Simulation summary

ωB97M(2)//PBE0-D3(BJ) gives the gas-phase reaction [Y(OH)3]2 → 2 Y(OH)3 (remark: not checked against measurements) a dissociation enthalpy (T = 298 K) of 267.8 kJ mol⁻¹. r2SCAN-D4//PBE0-D3(BJ) predicts that the gas-phase reaction [SnH2]2 → 2 SnH2 (remark: not checked against measurements) has a dissociation enthalpy (T = 298 K) of 173.1 kJ mol⁻¹.